{"formula": "Ga2Al2BiAs3", "sg": "Fmm2", "xc": "PET-OMat-S (machine-learned potential)", "compression modulus [GPa]": 53}
{"formula": "Cd₂InVAs₄", "sg": "I4̄", "xc": "DFT (PBE)", "cell parameter a [angstrom]": 6.093, "cell parameter along the c axis [angstrom]": 11.74}
{"formula": "TaSiC2", "sg": "P3m1", "case": "neutral C vacancy (next to 3 Si and 1 Ta), 36-atom cell", "xc": "DFT (PBEsol)", "DOS within ~0.4 eV of EF [states/eV per atom]": 0.413}
{"formula": "monoclinic Ga₂O₃", "case": "(100)-oriented surface, slab thickness = 6.1 Å", "xc": "DFT (PBE)", "ionization energy [eV]": 7.05}
{"formula": "Co₇AuIn₄", "sg": "P2/m", "case": "Zn(In) (next to 1 Au, 10 Co and 3 In), 1/8 substitution", "xc": "DFT (PBEsol)", "DOS within ~0.4 eV of EF [states/eV per atom]": 1.201, "spin polarization near the Fermi level [%]": -57.60, "total spin moment per cell [μB]": 15.29, "largest local spin magnetic moment μ_spin [μB]": 1.915}
{"formula": "V₂TaNbO₈", "sg": "Pmm2", "xc": "HSE03", "largest local spin magnetic moment μ_spin [μB]": 1.779}
{"formula": "Pt3TeS3Se2", "sg": "Cm", "case": "neutral S-on-Se antisite (site 1 of 2), 27-atom cell, from the pure elements", "xc": "DFT (PBE)", "remark": "doubtful: it includes the strain energy of another functional's geometry", "formation energy E_f [eV]": -0.19}
{"formula": "RhCo", "sg": "P6₃/mmc", "case": "(101̄0)-oriented surface, slab thickness = 4.5 Å", "xc": "DFT (PBEsol)", "mean nearest-neighbour distance [angstrom]": 2.440, "slab thickness between the outermost nuclei [angstrom]": 3.456, "closest atom–atom distance [angstrom]": 2.362}